NH on an otherwise clean W(110) surface (intact molecule, surface coverage 0.88 nm^-2) was studied in RPBE, where its d_min(N_ads-W_surf) equals 2.12 Å.